Computed values

compound & case & functional & remark & result \\
\hline
Si$_{3}$Ge (space group P-4m2) in which In replaces 0.694% of the Si atoms (2.5×10²⁰ cm⁻³) & ordered alloy, periodic array of neutral dopants, site beside 2 Si and 2 Ge, at the undoped r2SCAN lattice, site symmetry mm2, no spin-orbit coupling & TASK on r²SCAN geometries & not checked against measurements; another form is close in energy, and other methods may prefer it & energy of the conduction valley at 0.33 of the way from Γ to Z relative to the band edge (undoped host) 0.254 eV; change on doping in the energy of the conduction valley at 0.33 of the way from Γ to Z relative to the band edge -0.006 eV \\
nitrogen-doped Si$_{3}$Ge (P-4m2) with [N_Si] = 1.5×10²¹ cm⁻³ (4.17% of that sublattice) & ordered alloy, periodic array of neutral dopants, site beside 4 Si, at the undoped r2SCAN lattice, site symmetry m, no spin-orbit coupling & LAK on r²SCAN geometries & not checked against measurements; another form is close in energy, and other methods may prefer it & energy of the conduction valley at 0.33 of the way from Γ to Z relative to the band edge (undoped host) 0.156 eV; change on doping in the energy of the conduction valley at 0.33 of the way from Γ to Z relative to the band edge -0.033 eV \\
Si$_{3}$Ge (space group P-4m2) in which Sb replaces 2.08% of the Si atoms (7.5×10²⁰ cm⁻³) & ordered alloy, periodic array of neutral dopants, site beside 2 Si and 2 Ge, at the undoped r2SCAN lattice, site symmetry mm2, no spin-orbit coupling & HSE06 on r²SCAN geometries & not checked against measurements; another form is close in energy, and other methods may prefer it & energy of the conduction valley at 0.33 of the way from Γ to Z relative to the band edge (undoped host) 0.179 eV; change on doping in the energy of the conduction valley at 0.33 of the way from Γ to Z relative to the band edge -0.002 eV \\
Si3Ge (P-4m2) with As on 0.694% of the Si sites (2.5×10²⁰ cm⁻³) & ordered alloy, periodic array of neutral dopants, site beside 2 Si and 2 Ge, at the undoped r2SCAN lattice, site symmetry mm2, no spin-orbit coupling & LAK on r²SCAN geometries & not checked against measurements; another form is close in energy, and other methods may prefer it & energy of the conduction valley at 0.33 of the way from Γ to Z relative to the band edge (undoped host) 0.156 eV; change on doping in the energy of the conduction valley at 0.33 of the way from Γ to Z relative to the band edge -0.015 eV \\
Si$_{3}$Ge (space group P-4m2) in which Bi replaces 6.25% of the Ge atoms (7.5×10²⁰ cm⁻³) & ordered alloy, periodic array of neutral dopants, at the undoped r2SCAN lattice, no spin-orbit coupling & LAK on r²SCAN geometries & not checked against measurements & energy of the conduction valley at 0.33 of the way from Γ to Z relative to the band edge (undoped host) 0.156 eV; change on doping in the energy of the conduction valley at 0.33 of the way from Γ to Z relative to the band edge 0.122 eV \\
Si$_{3}$Ge (space group P-4m2) in which As replaces 2.08% of the Si atoms (7.5×10²⁰ cm⁻³) & ordered alloy, periodic array of neutral dopants, site beside 2 Si and 2 Ge, at the undoped r2SCAN lattice, site symmetry mm2, no spin-orbit coupling & HSE06 on r²SCAN geometries & not checked against measurements; another form is close in energy, and other methods may prefer it & energy of the conduction valley at 0.33 of the way from Γ to Z relative to the band edge (undoped host) 0.179 eV; change on doping in the energy of the conduction valley at 0.33 of the way from Γ to Z relative to the band edge -0.024 eV \\
Si$_{3}$Ge (space group P-4m2) in which Al replaces 1.56% of the Ge atoms (1.9×10²⁰ cm⁻³) & ordered alloy, periodic array of neutral dopants, at the undoped r2SCAN lattice, no spin-orbit coupling & r2SCAN & not checked against measurements & energy of the conduction valley at 0.33 of the way from Γ to Z relative to the band edge (undoped host) 0.189 eV; change on doping in the energy of the conduction valley at 0.33 of the way from Γ to Z relative to the band edge -0.005 eV \\
Si$_{3}$Ge (space group P-4m2) in which C replaces 0.694% of the Si atoms (2.5×10²⁰ cm⁻³) & ordered alloy, periodic array of neutral dopants, site beside 4 Si, at the undoped r2SCAN lattice, site symmetry -42m, no spin-orbit coupling & TASK on r²SCAN geometries & not checked against measurements; another form is close in energy, and other methods may prefer it & energy of the conduction valley at 0.33 of the way from Γ to Z relative to the band edge (undoped host) 0.254 eV; change on doping in the energy of the conduction valley at 0.33 of the way from Γ to Z relative to the band edge 0.009 eV \\
Si3Ge (P-4m2) with Sn on 2.08% of the Si sites (7.5×10²⁰ cm⁻³) & ordered alloy, periodic array of neutral dopants, site beside 2 Si and 2 Ge, at the undoped r2SCAN lattice, site symmetry mm2, no spin-orbit coupling & TASK on r²SCAN geometries & not checked against measurements; another form is close in energy, and other methods may prefer it & energy of the conduction valley at 0.33 of the way from Γ to Z relative to the band edge (undoped host) 0.254 eV; change on doping in the energy of the conduction valley at 0.33 of the way from Γ to Z relative to the band edge -0.005 eV \\
Si$_{3}$Ge (space group P-4m2) in which In replaces 6.25% of the Ge atoms (7.5×10²⁰ cm⁻³) & ordered alloy, periodic array of neutral dopants, at the undoped r2SCAN lattice, no spin-orbit coupling & r2SCAN & not checked against measurements & energy of the conduction valley at 0.33 of the way from Γ to Z relative to the band edge (undoped host) 0.189 eV; change on doping in the energy of the conduction valley at 0.33 of the way from Γ to Z relative to the band edge -0.008 eV \\
Si$_{3}$Ge (space group P-4m2) in which Te replaces 6.25% of the Ge atoms (7.5×10²⁰ cm⁻³) & ordered alloy, periodic array of neutral dopants, at the undoped r2SCAN lattice, no spin-orbit coupling & HSE06 on r²SCAN geometries & not checked against measurements & energy of the conduction valley at 0.33 of the way from Γ to Z relative to the band edge (undoped host) 0.179 eV; change on doping in the energy of the conduction valley at 0.33 of the way from Γ to Z relative to the band edge 0.164 eV \\
Si3Ge (P-4m2) with Sn on 1.56% of the Ge sites (1.9×10²⁰ cm⁻³) & ordered alloy, periodic array of neutral dopants, at the undoped r2SCAN lattice, no spin-orbit coupling & TASK on r²SCAN geometries & not checked against measurements & energy of the conduction valley at 0.33 of the way from Γ to Z relative to the band edge (undoped host) 0.254 eV; change on doping in the energy of the conduction valley at 0.33 of the way from Γ to Z relative to the band edge 0.002 eV \\
Si3Ge (P-4m2) with In on 1.56% of the Ge sites (1.9×10²⁰ cm⁻³) & ordered alloy, periodic array of neutral dopants, at the undoped r2SCAN lattice, no spin-orbit coupling & TASK on r²SCAN geometries & not checked against measurements & energy of the conduction valley at 0.33 of the way from Γ to Z relative to the band edge (undoped host) 0.254 eV; change on doping in the energy of the conduction valley at 0.33 of the way from Γ to Z relative to the band edge -0.002 eV \\
arsenic-doped Si$_{3}$Ge (P-4m2) with [As_Ge] = 1.5×10²¹ cm⁻³ (12.5% of that sublattice) & ordered alloy, periodic array of neutral dopants, at the undoped r2SCAN lattice, no spin-orbit coupling & TASK on r²SCAN geometries & not checked against measurements & energy of the conduction valley at 0.33 of the way from Γ to Z relative to the band edge (undoped host) 0.254 eV; change on doping in the energy of the conduction valley at 0.33 of the way from Γ to Z relative to the band edge 0.115 eV \\
Si$_{3}$Ge (space group P-4m2) in which N replaces 2.08% of the Si atoms (7.5×10²⁰ cm⁻³) & ordered alloy, periodic array of neutral dopants, site beside 4 Si, at the undoped r2SCAN lattice, site symmetry m, no spin-orbit coupling & TASK on r²SCAN geometries & not checked against measurements & energy of the conduction valley at 0.33 of the way from Γ to Z relative to the band edge (undoped host) 0.254 eV \\
Si3Ge (P-4m2) with Ga on 4.17% of the Si sites (1.5×10²¹ cm⁻³) & ordered alloy, periodic array of neutral dopants, site beside 2 Si and 2 Ge, at the undoped r2SCAN lattice, site symmetry mm2, no spin-orbit coupling & r2SCAN & not checked against measurements; another form is close in energy, and other methods may prefer it & energy of the conduction valley at 0.33 of the way from Γ to Z relative to the band edge (undoped host) 0.189 eV; change on doping in the energy of the conduction valley at 0.33 of the way from Γ to Z relative to the band edge 0.001 eV \\
Si$_{3}$Ge (space group P-4m2) in which C replaces 3.12% of the Ge atoms (3.8×10²⁰ cm⁻³) & ordered alloy, periodic array of neutral dopants, at the undoped r2SCAN lattice, no spin-orbit coupling & r2SCAN & not checked against measurements & energy of the conduction valley at 0.33 of the way from Γ to Z relative to the band edge (undoped host) 0.189 eV; change on doping in the energy of the conduction valley at 0.33 of the way from Γ to Z relative to the band edge 0.003 eV \\
indium-doped Si$_{3}$Ge (P-4m2) with [In_Ge] = 1.5×10²¹ cm⁻³ (12.5% of that sublattice) & ordered alloy, periodic array of neutral dopants, at the undoped r2SCAN lattice, no spin-orbit coupling & HSE06 on r²SCAN geometries & not checked against measurements & energy of the conduction valley at 0.33 of the way from Γ to Z relative to the band edge (undoped host) 0.180 eV; change on doping in the energy of the conduction valley at 0.33 of the way from Γ to Z relative to the band edge -0.004 eV \\
Si3Ge (P-4m2) with P on 2.08% of the Ge sites (2.5×10²⁰ cm⁻³) & ordered alloy, periodic array of neutral dopants, at the undoped r2SCAN lattice, no spin-orbit coupling & LAK on r²SCAN geometries & not checked against measurements & energy of the conduction valley at 0.33 of the way from Γ to Z relative to the band edge (undoped host) 0.156 eV; change on doping in the energy of the conduction valley at 0.33 of the way from Γ to Z relative to the band edge 0.001 eV \\
Si$_{3}$Ge (space group P-4m2) in which As replaces 6.25% of the Ge atoms (7.5×10²⁰ cm⁻³) & ordered alloy, periodic array of neutral dopants, at the undoped r2SCAN lattice, no spin-orbit coupling & r2SCAN & not checked against measurements & energy of the conduction valley at 0.33 of the way from Γ to Z relative to the band edge (undoped host) 0.189 eV; change on doping in the energy of the conduction valley at 0.33 of the way from Γ to Z relative to the band edge 0.043 eV \\
arsenic-doped Si$_{3}$Ge (P-4m2) with [As_Si] = 1.5×10²¹ cm⁻³ (4.17% of that sublattice) & ordered alloy, periodic array of neutral dopants, site beside 2 Si and 2 Ge, at the undoped r2SCAN lattice, site symmetry mm2, no spin-orbit coupling & TASK on r²SCAN geometries & not checked against measurements; another form is close in energy, and other methods may prefer it & energy of the conduction valley at 0.33 of the way from Γ to Z relative to the band edge (undoped host) 0.254 eV; change on doping in the energy of the conduction valley at 0.33 of the way from Γ to Z relative to the band edge -0.042 eV \\
Si$_{3}$Ge (space group P-4m2) in which In replaces 2.08% of the Ge atoms (2.5×10²⁰ cm⁻³) & ordered alloy, periodic array of neutral dopants, at the undoped r2SCAN lattice, no spin-orbit coupling & LAK on r²SCAN geometries & not checked against measurements & energy of the conduction valley at 0.33 of the way from Γ to Z relative to the band edge (undoped host) 0.156 eV; change on doping in the energy of the conduction valley at 0.33 of the way from Γ to Z relative to the band edge -0.009 eV \\
indium-doped Si$_{3}$Ge (P-4m2) with [In_Si] = 1.5×10²¹ cm⁻³ (4.17% of that sublattice) & ordered alloy, periodic array of neutral dopants, site beside 2 Si and 2 Ge, at the undoped r2SCAN lattice, site symmetry mm2, no spin-orbit coupling & LAK on r²SCAN geometries & not checked against measurements; another form is close in energy, and other methods may prefer it & energy of the conduction valley at 0.33 of the way from Γ to Z relative to the band edge (undoped host) 0.156 eV; change on doping in the energy of the conduction valley at 0.33 of the way from Γ to Z relative to the band edge 0.022 eV \\
aluminum-doped Si$_{3}$Ge (P-4m2) with [Al_Si] = 1.5×10²¹ cm⁻³ (4.17% of that sublattice) & ordered alloy, periodic array of neutral dopants, site beside 2 Si and 2 Ge, at the undoped r2SCAN lattice, site symmetry mm2, no spin-orbit coupling & HSE06 on r²SCAN geometries & not checked against measurements; another form is close in energy, and other methods may prefer it & energy of the conduction valley at 0.33 of the way from Γ to Z relative to the band edge (undoped host) 0.180 eV; change on doping in the energy of the conduction valley at 0.33 of the way from Γ to Z relative to the band edge 0.008 eV \\
Si$_{3}$Ge (space group P-4m2) in which C replaces 6.25% of the Ge atoms (7.5×10²⁰ cm⁻³) & ordered alloy, periodic array of neutral dopants, at the undoped r2SCAN lattice, no spin-orbit coupling & r2SCAN & not checked against measurements & energy of the conduction valley at 0.33 of the way from Γ to Z relative to the band edge (undoped host) 0.189 eV; change on doping in the energy of the conduction valley at 0.33 of the way from Γ to Z relative to the band edge -0.034 eV \\
tin-doped Si$_{3}$Ge (P-4m2) with [Sn_Ge] = 1.5×10²¹ cm⁻³ (12.5% of that sublattice) & ordered alloy, periodic array of neutral dopants, at the undoped r2SCAN lattice, no spin-orbit coupling & LAK on r²SCAN geometries & not checked against measurements & energy of the conduction valley at 0.33 of the way from Γ to Z relative to the band edge (undoped host) 0.156 eV; change on doping in the energy of the conduction valley at 0.33 of the way from Γ to Z relative to the band edge 0.016 eV \\
Si$_{3}$Ge (space group P-4m2) in which B replaces 6.25% of the Ge atoms (7.5×10²⁰ cm⁻³) & ordered alloy, periodic array of neutral dopants, at the undoped r2SCAN lattice, no spin-orbit coupling & r2SCAN & not checked against measurements & energy of the conduction valley at 0.33 of the way from Γ to Z relative to the band edge (undoped host) 0.189 eV; change on doping in the energy of the conduction valley at 0.33 of the way from Γ to Z relative to the band edge -0.024 eV \\
Si$_{3}$Ge (space group P-4m2) in which Sb replaces 2.08% of the Ge atoms (2.5×10²⁰ cm⁻³) & ordered alloy, periodic array of neutral dopants, at the undoped r2SCAN lattice, no spin-orbit coupling & TASK on r²SCAN geometries & not checked against measurements & energy of the conduction valley at 0.33 of the way from Γ to Z relative to the band edge (undoped host) 0.254 eV; change on doping in the energy of the conduction valley at 0.33 of the way from Γ to Z relative to the band edge 0.032 eV \\
Si3Ge (P-4m2) with Sb on 3.12% of the Ge sites (3.8×10²⁰ cm⁻³) & ordered alloy, periodic array of neutral dopants, at the undoped r2SCAN lattice, no spin-orbit coupling & HSE06 on r²SCAN geometries & not checked against measurements & energy of the conduction valley at 0.33 of the way from Γ to Z relative to the band edge (undoped host) 0.180 eV; change on doping in the energy of the conduction valley at 0.33 of the way from Γ to Z relative to the band edge 0.040 eV \\
Si3Ge (P-4m2) with Sb on 12.5% of the Ge sites (1.5×10²¹ cm⁻³) & ordered alloy, periodic array of neutral dopants, at the undoped r2SCAN lattice, no spin-orbit coupling & LAK on r²SCAN geometries & not checked against measurements & energy of the conduction valley at 0.33 of the way from Γ to Z relative to the band edge (undoped host) 0.156 eV; change on doping in the energy of the conduction valley at 0.33 of the way from Γ to Z relative to the band edge 0.104 eV \\